{"compound": "tetragonal P42/nmc ZrO₂ with Tm substituting 18.8% of the cation sites and charge-compensating vacancies on 4.69% of the O sites", "system": "zero external stress, random alloy modelled by one Zr₂₆Tm₆O₆₁ SQS", "method": "r2SCAN+rVV10", "remark": "nearer to cubic than to tetragonal", "effective coordination number of Tm": 7.7, "mean bond length of Tm [Å]": 2.306, "effective coordination number of Zr": 6.8, "mean bond length of Zr [Å]": 2.156, "effective coordination number of O": 3.6, "mean bond length of O [Å]": 2.179}